Simulation summary

| crystal | system | functional | remark | result |
|---|---|---|---|---|
| CoSi2(111) without adsorbates, its outer trilayer consisting of one Co plane between two Si planes | Ga atom (in C4H10Ga; bonded to 2 C, and to Co and Si of the surface) of reacted GaEt3 (split into C4H10Ga (on Co and Si) and C2H5 (on Si)), adsorption density 0.91 nm⁻² | r2SCAN+rVV10 | other products may be lower | bond length d(Ga-C) 1.99 Å; interatomic distance of the Ga-Co bond (adsorbate to substrate) 2.52 Å; interatomic distance of the Ga-Si bond (adsorbate to substrate) 2.71 Å; height above the topmost non-hydrogen atom of the adsorbate-free surface 1.9 Å |
| hydrogen-passivated Si(100)-2×1 surface with a single H on every dimer atom | Ga atom (in C2H6Ga; bonded to 2 C, and to Si of the surface) of the adsorbed product of the step Si-H* + GaMe3 → Si-GaMe2* + CH4, adsorption density 0.85 nm⁻² | r2SCAN+rVV10 | the product may have lower forms | bond length d(Ga-C) 1.96 Å; interatomic distance of the Ga-Si bond (adsorbate to substrate) 2.40 Å; height above the topmost non-hydrogen atom of the adsorbate-free surface 2.3 Å |
| clean (111) surface of rhodium | Ga atom (in C2H5Ga; bonded to C, and to 3 Rh of the surface) of reacted GaEt3 (split into C2H5Ga (on Rh) and 2 × C2H5 (on Rh)), adsorption density 1.01 nm⁻² | r2SCAN+rVV10 | other products may be lower | bond length d(Ga-C) 1.97 Å; shortest Ga–Rh bond length to the surface 2.41 Å; d_max(Ga–Rh) to the surface 2.60 Å; height above the topmost non-hydrogen atom of the adsorbate-free surface 1.9 Å |
| amorphous Al2O3 with a surface fluorine density of 7.2 nm⁻² | Ga atom (in C2H6Ga; bonded to 2 C, and to F of the surface) of reacted GaMe3 (split into C2H6Ga (on F) and CH3 (on Al)), adsorption density 0.90 nm⁻² | r2SCAN+rVV10 | one small patch, and a learned potential made the glass; the surface is metastable, as it has a lower form; other products may be lower | bond length d(Ga-C) 1.92 Å; interatomic distance of the Ga-F bond (adsorbate to substrate) 1.96 Å; height above the topmost non-hydrogen atom of the adsorbate-free surface 0.7 Å |